First-principles data

When Li2Mg2TlGaO6 (C2) (+0.75% biaxial strain in the (001) plane) is calculated with GGA-PBEsol, the computed minimum direct energy gap is 1.999 eV.
When hcp Sn (P63/mmc) is calculated with BEEF-vdW, the bulk resistivity × MFP, c direction is 6.674 10⁻¹⁶ Ω m².